Calculations on SnMg3Rb4Cl12 [Im-3m] with r2SCAN+rVV10 yield a mean Rb Bader volume of 28.7 Å³, a mean Mg Bader volume of 5.5 Å³, a mean Sn Bader volume of 19.3 Å³ and a mean Cl Bader volume of 32.0 Å³.